Si dangling-bond center (•Si≡N3) with its Si replaced by Al near the interface between SiO2 and the underlying Si3N4, 2.0 Å deep in a-Si3N4, measured from interface 1
functional: TASK
remark: one site in one model; one charge is only metastable; the glass itself may hold the carrier; includes a wider rearrangement of the stack; the same calculation in HSE06 missed its lab check
Fermi level above the amorphous Si3N4 VBM at which charge states +2 and +1 have equal formation energy: -0.05 eV
Fermi level above the amorphous Si3N4 VBM at which charge states +2 and 0 have equal formation energy: -0.28 eV
Fermi level above the amorphous Si3N4 VBM at which charge states +1 and 0 have equal formation energy: -0.51 eV